Relaxed structures from a DFT study of an ordered monolayer of the phosphonic acid C18H39O3P (R-PO(OH)2 → RPO3H* + H*, R = octadecyl, H* on a surface anion) on bare GaN(10-10)

They can include metastable forms, forms that only their symmetry keeps from distorting, and reference structures, such as a clean host or a free molecule. Many lattices were held, and may come from another functional. Learned potentials proposed many of the starting structures, and made any amorphous part.

A slab (36 C, 40 Ga, 78 H, 40 N, 6 O and 2 P atoms), relaxed in rev-vdW-DF2 with the first 40 atoms held:
202
Lattice="-13.6372 -1.5158 0 -0.3234 -6.0632 0 0 0 54" pbc="T T F"
N -5.444 -6.62 1
N -13.497 -5.104 1
N -2.652 -5.104 1
N -10.705 -3.588 1
N -7.912 -2.072 1
Ga -12.642 -6.679 1.248
Ga -9.85 -5.163 1.248
Ga -7.057 -3.647 1.248
Ga -4.265 -2.131 1.248
Ga -1.473 -0.616 1.248
Ga -4.343 -5.317 1.797
Ga -12.396 -3.802 1.797
Ga -1.551 -3.802 1.797
Ga -9.604 -2.286 1.797
Ga -6.812 -0.77 1.797
N -10.855 -6.64 1.881
N -8.063 -5.125 1.881
N -5.271 -3.609 1.881
N -13.324 -2.093 1.881
N -2.479 -2.093 1.881
N -4.051 -5.856 3.729
N -12.104 -4.341 3.729
N -1.259 -4.341 3.729
N -9.312 -2.825 3.729
N -6.519 -1.309 3.729
Ga -11.179 -6.043 3.779
Ga -0.334 -6.043 3.779
Ga -8.387 -4.527 3.779
Ga -5.595 -3.012 3.779
Ga -2.803 -1.496 3.779
N -12.261 -7.38 4.649
Ga -5.745 -6.065 4.622
N -9.469 -5.864 4.649
Ga -2.953 -4.549 4.622
N -6.677 -4.348 4.649
Ga -11.006 -3.033 4.622
Ga -0.161 -3.033 4.622
N -3.885 -2.832 4.649
Ga -8.214 -1.517 4.622
N -1.093 -1.316 4.649
Ga -12.565 -6.826 6.526
N -5.432 -6.61 6.49
Ga -9.779 -5.294 6.51
N -13.499 -5.108 6.484
N -2.668 -5.099 6.494
Ga -6.973 -3.784 6.512
N -10.712 -3.579 6.502
Ga -4.191 -2.27 6.514
N -7.909 -2.072 6.483
Ga -1.404 -0.746 6.514
Ga -7.132 -6.816 7.395
N -10.855 -6.604 7.446
N -8.072 -5.101 7.429
Ga -12.427 -3.791 7.411
Ga -1.563 -3.786 7.41
Ga -9.606 -2.255 7.397
N -13.351 -2.076 7.44
N -2.5 -2.063 7.447
Ga -4.346 -5.31 7.458
N -5.278 -3.591 7.458
N -1.261 -4.333 9.229
N -6.509 -1.308 9.217
Ga -13.946 -7.538 9.331
Ga -11.201 -6.081 9.347
Ga -8.371 -4.563 9.277
N -12.113 -4.371 9.302
Ga -5.589 -3.01 9.305
N -9.29 -2.856 9.281
Ga -2.794 -1.51 9.303
N -4.051 -5.865 9.35
Ga -11.083 -2.91 9.94
Ga -5.764 -6.09 10.238
N -9.455 -5.887 10.172
Ga -2.913 -4.553 10.236
N -6.665 -4.367 10.18
Ga -0.182 -3.046 10.211
N -3.875 -2.856 10.204
Ga -8.194 -1.525 10.155
N -11.937 -1.328 10.173
N -1.085 -1.325 10.173
H -9.472 -5.644 11.182
H -6.888 -4.089 11.153
H -3.996 -2.544 11.186
H -1.263 -1.047 11.156
O -2.262 -5.024 11.914
O -7.687 -2.042 11.858
O -5.448 -0.784 11.948
O -13.728 -5.145 11.955
O -7.927 -5.697 12.746
P -6.864 -0.94 12.678
P -1.433 -3.94 12.756
O -2.24 -2.706 13.024
H -12.684 -7.192 13.243
H -5.951 -3.623 13.197
H -0.135 -0.694 13.205
C -13.22 -1.49 13.837
H -4.594 -2.694 13.874
H -12.176 -4.041 14.068
C -5.63 -3.023 14.069
C -0.825 -4.857 14.184
C -6.54 -1.795 14.221
H -4.609 -5.563 14.349
H -10.818 -2.943 14.377
H -7.538 -2.085 14.598
H -1.706 -5.207 14.746
H -0.298 -4.123 14.821
C -11.749 -3.351 14.822
H -6.119 -1.072 14.936
C -12.735 -2.213 15.094
H -10.791 -5.971 15.154
H -3.592 -4.434 15.244
C -4.557 -4.971 15.286
C -5.671 -3.926 15.304
H -6.662 -4.417 15.365
H -3.053 -1.361 15.475
H -9.457 -4.889 15.565
H -13.613 -2.621 15.631
H -12.264 -1.483 15.782
C -10.428 -5.274 15.936
C -11.42 -4.122 16.101
H -5.573 -3.309 16.217
H -9.198 -1.815 16.356
C -4.553 -5.91 16.492
H -12.363 -4.52 16.526
H -1.822 -3.286 16.549
C -3.072 -0.844 16.455
H -2.119 -0.283 16.518
H -5.515 -6.458 16.555
H -8.229 -6.779 16.866
H -11.028 -3.415 16.859
C -10.225 -6.036 17.248
C -8.895 -1.118 17.163
H -4.501 -5.313 17.422
C -1.888 -2.811 17.546
H -4.027 -2.482 17.506
H -11.202 -6.436 17.588
H -0.568 -5.259 17.619
H -8.005 -3.713 17.574
C -3.1 -1.88 17.577
H -0.964 -2.207 17.656
H -9.9 -5.326 18.034
H -6.745 -2.613 18.151
C -7.74 -3.031 18.407
H -2.821 -4.512 18.504
C -8.758 -1.894 18.474
C -0.68 -4.792 18.618
C -1.913 -3.89 18.626
H -3.147 -1.368 18.557
H -12.661 -2.703 18.741
H -13.409 -5.691 18.769
H -6.867 -5.635 18.78
H -9.747 -2.305 18.76
H -8.473 -1.194 19.285
H -5.614 -4.54 19.376
H -1.314 -0.445 19.52
C -6.607 -4.965 19.623
H -2.009 -3.412 19.62
C -0.738 -5.882 19.686
C -7.63 -3.834 19.702
C -12.816 -2.23 19.732
H -11.496 -4.693 19.92
H -11.918 -1.608 19.916
H -8.623 -4.253 19.959
H -5.39 -1.506 19.954
H -7.361 -3.153 20.534
H -4.471 -6.464 20.553
H -0.161 -2.43 20.605
H -0.881 -5.41 20.678
C -12.911 -3.315 20.804
C -5.132 -0.844 20.804
C -6.495 -5.791 20.905
C -11.671 -4.202 20.897
H -10.35 -6.638 21.111
H -7.482 -6.229 21.147
H -10.781 -3.57 21.084
H -4.212 -3.448 21.094
H -2.97 -2.347 21.703
H -12.669 -5.895 21.799
H -6.241 -5.123 21.752
H -13.094 -2.837 21.787
C -11.777 -5.267 21.988
C -3.953 -2.795 21.951
C -10.544 -6.164 22.094
C -4.997 -1.685 22.074
H -3.026 -5.432 22.224
H -9.654 -5.541 22.312
H -8.913 -2.579 22.285
H -5.979 -2.131 22.324
H -1.771 -4.343 22.858
H -11.242 -1.806 22.938
H -4.735 -1.026 22.925
H -11.955 -4.774 22.964
C -2.771 -4.761 23.062
C -3.811 -3.65 23.21
C -10.351 -1.19 23.159
C -9.116 -2.086 23.251
H -4.794 -4.091 23.462
H -8.22 -1.501 23.517
H -2.697 -5.377 23.972
H -9.239 -2.876 24.009
H -10.866 -6.781 24.14
H -3.542 -2.999 24.062

A slab (36 C, 40 Ga, 78 H, 40 N, 6 O and 2 P atoms), relaxed in rev-vdW-DF2 with the first 40 atoms held:
202
Lattice="-2.1454 10.6106 0 -8.053 1.5158 0 0 0 54" pbc="T T F"
N -2.328 0.959 1
N -7.589 3.991 1
N -4.797 5.507 1
N -2.005 7.022 1
N -7.266 10.054 1
Ga -6.734 2.416 1.248
Ga -3.942 3.932 1.248
Ga -1.15 5.448 1.248
Ga -6.411 8.479 1.248
Ga -3.619 9.995 1.248
Ga -1.228 2.262 1.797
Ga -6.489 5.293 1.797
Ga -3.697 6.809 1.797
Ga -8.957 9.841 1.797
Ga -6.165 11.357 1.797
N -4.948 2.455 1.881
N -2.155 3.97 1.881
N -7.416 7.002 1.881
N -4.624 8.518 1.881
N -9.885 11.549 1.881
N -0.935 1.723 3.729
N -6.196 4.754 3.729
N -3.404 6.27 3.729
N -8.665 9.302 3.729
N -5.873 10.818 3.729
Ga -0.011 0.02 3.779
Ga -5.272 3.052 3.779
Ga -2.48 4.567 3.779
Ga -7.74 7.599 3.779
Ga -4.948 9.115 3.779
Ga -2.63 1.514 4.622
N -6.354 1.715 4.649
N -3.561 3.231 4.649
Ga -7.89 4.546 4.622
Ga -5.098 6.062 4.622
N -8.822 6.263 4.649
Ga -2.306 7.578 4.622
N -6.03 7.778 4.649
N -3.238 9.294 4.649
Ga -7.567 10.609 4.622
N -2.319 0.967 6.491
Ga -6.665 2.283 6.51
Ga -3.861 3.793 6.512
N -7.607 3.993 6.491
Ga -1.082 5.309 6.514
N -4.796 5.507 6.484
N -2.009 7.03 6.507
Ga -6.337 8.346 6.509
Ga -3.54 9.855 6.525
N -7.269 10.059 6.486
Ga -4.019 0.763 7.406
N -4.957 2.478 7.421
Ga -6.503 5.305 7.396
Ga -3.724 6.826 7.408
N -7.434 7.026 7.431
N -4.65 8.537 7.437
Ga -8.958 9.876 7.411
Ga -1.236 2.266 7.455
N -2.167 3.993 7.464
N -9.89 11.589 7.45
N -6.195 4.75 9.217
N -5.871 10.824 9.231
N -0.948 1.721 9.34
Ga -5.272 3.044 9.263
Ga -2.47 4.542 9.321
N -3.404 6.239 9.305
Ga -7.722 7.569 9.282
Ga -4.92 9.138 9.326
N -8.637 9.28 9.306
Ga -2.183 10.61 9.352
Ga -2.379 7.712 9.945
Ga -2.652 1.485 10.247
N -6.344 1.706 10.16
N -3.567 3.213 10.178
Ga -7.856 4.525 10.213
Ga -5.122 6.051 10.187
N -8.806 6.236 10.186
N -6.016 7.768 10.156
N -3.243 9.29 10.175
Ga -7.544 10.626 10.191
H -6.218 8.001 11.146
H -6.393 2.011 11.154
H -3.809 3.462 11.155
H -8.813 6.509 11.187
O -7.257 4.074 11.927
O -5.017 5.355 11.912
O -7.023 10.182 11.922
O -2.686 0.9 12.01
O -7.193 6.526 12.599
O -4.888 2.01 12.727
P -6.429 5.226 12.654
P -6.249 11.338 12.714
H -6.397 8.598 13.807
H -5.328 3.777 14.158
H -7.722 2.403 14.315
C -5.992 4.648 14.295
H -8.58 9.804 14.304
C -5.861 10.643 14.341
H -4.762 10.572 14.368
H -8.479 7.338 14.502
H -5.386 5.473 14.712
C -6.495 9.283 14.666
H -8.099 4.844 14.854
H -4.01 0.794 15.085
C -7.962 9.342 15.099
C -7.193 4.315 15.201
C -7.487 2.818 15.314
H -2.376 4.394 15.398
C -8.48 7.941 15.428
H -2.559 6.864 15.459
H -5.916 8.831 15.488
H -3.188 9.632 15.612
H -6.574 2.293 15.657
H -1.503 1.516 15.901
H -8.054 9.999 15.987
C -1.801 6.362 16.093
H -7.749 7.448 16.102
H -6.991 4.711 16.213
C -0.583 1.035 16.287
C -2.224 4.916 16.365
H -4.043 2.811 16.472
C -3.007 10.168 16.565
H -4.327 5.286 16.765
H -4.612 7.953 16.828
H -1.385 4.388 16.861
H -1.779 6.927 17.046
H -2.108 9.696 17.005
H -5.085 10.485 17.059
H -0.366 1.541 17.249
C -3.473 4.755 17.228
C -3.84 3.287 17.453
C -4.206 9.974 17.496
H -5.557 1.101 17.665
H -6.39 6.404 17.766
C -4.568 8.516 17.781
H -2.963 2.755 17.872
H -5.929 3.583 17.949
H -6.692 8.897 17.938
H -3.307 5.247 18.207
C -5.04 3.08 18.376
H -3.764 8.036 18.369
C -5.903 8.372 18.513
H -4.01 10.495 18.454
C -5.363 1.608 18.632
H -8.232 4.834 18.732
C -6.327 6.922 18.743
H -8.454 7.31 18.905
H -9.227 10.031 18.87
H -4.475 1.106 19.064
H -7.449 1.91 19.121
H -4.845 3.584 19.344
H -5.54 6.392 19.314
C -7.662 6.785 19.475
H -5.845 8.897 19.488
C -6.564 1.408 19.557
C -8.073 5.331 19.71
H -1.842 1.705 19.829
C -9.044 10.553 19.831
H -2.711 6.879 20.039
H -2.121 4.191 20.09
H -7.236 4.789 20.19
H -3.075 9.386 20.283
H -8.168 10.05 20.283
H -6.371 1.923 20.519
H -7.596 7.308 20.45
C -1.276 3.658 20.567
C -2.21 8.865 20.737
C -1.662 2.197 20.806
C -2.59 7.408 21.005
H -5.573 10.664 20.963
H -4.393 5.3 21.09
H -3.759 2.535 21.233
H -0.805 1.663 21.26
H -4.691 7.809 21.293
H -1.115 4.158 21.543
H -1.76 6.894 21.527
C -2.895 2.018 21.693
H -2.026 9.381 21.701
C -3.878 7.271 21.817
C -5.395 11.161 21.937
H -6.184 3.73 22.07
C -4.309 5.826 22.062
H -7.129 8.998 22.079
H -6.42 6.25 22.243
H -4.523 10.644 22.383
H -7.492 11.467 22.394
H -3.52 5.291 22.625
H -2.722 2.52 22.665
C -5.639 5.709 22.809
H -3.754 7.787 22.79
C -6.616 10.954 22.836
C -6.076 4.261 23.031
C -6.95 9.478 23.059
H -6.068 8.967 23.486
H -5.331 3.709 23.628
H -7.043 4.201 23.556
H -9.057 9.756 23.563
H -4.294 0.832 23.814
H -5.557 6.227 23.783
C -8.16 9.256 23.966
H -8.394 8.184 24.072
H -7.98 9.661 24.975

A slab (36 C, 40 Ga, 78 H, 40 N, 6 O and 2 P atoms), relaxed in rev-vdW-DF2 with the first 40 atoms held:
202
Lattice="-2.1454 10.6106 0 -8.053 1.5158 0 0 0 54" pbc="T T F"
N -2.328 0.959 1
N -7.589 3.991 1
N -4.797 5.507 1
N -2.005 7.022 1
N -7.266 10.054 1
Ga -6.734 2.416 1.248
Ga -3.942 3.932 1.248
Ga -1.15 5.448 1.248
Ga -6.411 8.479 1.248
Ga -3.619 9.995 1.248
Ga -1.228 2.262 1.797
Ga -6.489 5.293 1.797
Ga -3.697 6.809 1.797
Ga -8.957 9.841 1.797
Ga -6.165 11.357 1.797
N -4.948 2.455 1.881
N -2.155 3.97 1.881
N -7.416 7.002 1.881
N -4.624 8.518 1.881
N -9.885 11.549 1.881
N -0.935 1.723 3.729
N -6.196 4.754 3.729
N -3.404 6.27 3.729
N -8.665 9.302 3.729
N -5.873 10.818 3.729
Ga -0.011 0.02 3.779
Ga -5.272 3.052 3.779
Ga -2.48 4.567 3.779
Ga -7.74 7.599 3.779
Ga -4.948 9.115 3.779
Ga -2.63 1.514 4.622
N -6.354 1.715 4.649
N -3.561 3.231 4.649
Ga -7.89 4.546 4.622
Ga -5.098 6.062 4.622
N -8.822 6.263 4.649
Ga -2.306 7.578 4.622
N -6.03 7.778 4.649
N -3.238 9.294 4.649
Ga -7.567 10.609 4.622
N -2.326 0.96 6.483
Ga -6.667 2.278 6.514
Ga -3.867 3.8 6.51
N -7.591 4 6.507
N -4.799 5.513 6.487
Ga -9.122 6.824 6.527
N -1.996 7.03 6.49
Ga -6.34 8.346 6.511
Ga -3.538 9.856 6.514
N -7.284 10.055 6.488
Ga -1.253 2.281 7.405
N -4.965 2.479 7.429
N -2.18 3.991 7.437
Ga -6.487 5.33 7.416
Ga -3.695 6.826 7.408
N -4.633 8.54 7.426
Ga -6.181 11.367 7.39
N -7.419 7.043 7.456
Ga -8.964 9.843 7.455
N -9.895 11.571 7.464
N -3.399 6.28 9.232
N -5.876 10.807 9.208
N -0.932 1.693 9.299
Ga -5.254 3.025 9.279
Ga -2.449 4.593 9.328
N -6.166 4.738 9.311
Ga -4.949 9.104 9.27
N -8.675 9.298 9.339
Ga -2.148 10.606 9.32
Ga -7.761 7.576 9.361
Ga -7.962 4.68 9.951
N -3.546 3.221 10.147
Ga -2.657 1.506 10.163
N -6.338 1.695 10.183
Ga -5.064 6.07 10.21
N -8.825 6.258 10.183
Ga -2.324 7.547 10.249
N -6.012 7.764 10.184
N -3.241 9.275 10.183
Ga -7.538 10.594 10.205
H -3.752 3.444 11.14
H -6.348 1.968 11.184
H -6.079 8.07 11.175
H -3.477 9.543 11.156
O -2.565 0.782 11.867
O -4.485 5.57 11.907
O -6.973 10.169 11.934
O -2.328 6.962 12.012
O -4.689 2.027 12.595
P -6.113 11.314 12.637
P -3.715 6.7 12.742
O -4.543 7.947 12.867
H -2.48 4.088 13.438
H -8.706 7.322 13.408
H -3.099 10.347 13.577
H -7.956 4.893 13.697
H -5.462 9.663 14.224
H -2.282 1.925 14.304
C -2.304 4.746 14.309
C -3.33 5.897 14.312
H -6.852 6.132 14.298
C -8.906 6.75 14.331
C -5.667 10.746 14.272
C -7.835 5.661 14.49
C -0.97 0.21 14.575
H -8.198 2.461 14.588
H -9.372 10.124 14.626
H -4.312 5.537 14.661
C -2.304 0.935 14.787
H -6.559 10.906 14.893
H -3.019 6.697 15.007
H -6.234 3.601 15.177
H -2.503 4.126 15.203
H -8.797 7.463 15.167
H -8.766 11.525 15.516
H -3.605 8.964 15.591
C -2.847 9.769 15.649
C -9.495 10.693 15.57
H -7.44 8.9 15.799
H -2.432 1.134 15.865
C -7.778 4.966 15.862
H -0.57 2.747 15.981
C -6.449 4.229 16.066
H -5.643 4.988 16.096
H -4.713 2.169 16.539
H -2.974 10.242 16.644
H -7.899 5.724 16.66
H -5.739 7.415 16.797
H -1.754 7.398 16.779
C -7.689 9.365 16.772
C -9.149 9.805 16.765
H -7.044 10.26 16.85
H -7.088 2.558 17.304
C -6.33 3.365 17.325
C -4.928 2.758 17.453
H -4.183 3.58 17.455
H -9.371 10.354 17.702
H -3.094 0.724 17.801
H -3.866 5.985 17.827
C -5.879 7.912 17.779
H -5.196 8.784 17.773
H -8.009 7.532 17.876
C -7.322 8.4 17.89
H -6.555 3.974 18.222
H -5.425 1.049 18.7
C -3.27 1.313 18.723
C -4.692 1.879 18.685
H -2.545 2.151 18.684
C -4.03 6.483 18.804
H -3.354 7.359 18.814
H -2.012 4.548 18.906
H -6.154 6.082 18.894
C -5.477 6.958 18.897
H -7.475 8.89 18.872
H -3.496 9.962 18.943
H -4.878 2.467 19.604
H -0.809 0.755 19.867
H -4.317 4.65 19.912
C -2.195 5.059 19.873
C -3.645 5.529 19.932
H -1.523 5.94 19.88
H -5.634 7.457 19.874
C -3.657 10.509 19.893
C -5.094 11.036 19.926
H -8.265 4.62 19.995
H -5.799 10.183 19.955
H -9.75 10.055 20.053
H -3.115 0.99 20.865
H -7.747 6.04 20.909
H -3.828 6.026 20.906
H -6.476 3.199 21.029
H -2.495 3.251 21.025
C -1.816 4.126 21.021
C -8.42 5.162 20.95
C -1.855 9.081 21.006
H -9.213 11.458 20.981
H -3.991 8.73 21.079
C -3.296 9.592 21.061
H -7.906 8.674 21.165
H -5.883 4.613 21.903
C -6.569 3.751 21.983
H -1.986 4.646 21.985
H -3.458 10.131 22.016
C -8.004 4.263 22.114
C -8.088 9.193 22.126
H -7.408 10.068 22.132
H -0.644 1.886 22.182
H -2.165 7.288 22.178
C -9.538 9.678 22.171
H -6.081 7.225 22.267
H -5.103 2.483 22.999
C -6.132 2.854 23.14
H -8.112 4.818 23.066
H -9.716 10.208 23.127
H -6.794 1.977 23.237
C -6.272 7.766 23.21
H -8.405 7.388 23.271
C -7.719 8.256 23.277
H -5.564 8.611 23.253
H -6.033 7.083 24.04
H -6.163 3.4 24.097
H -7.892 8.775 24.238
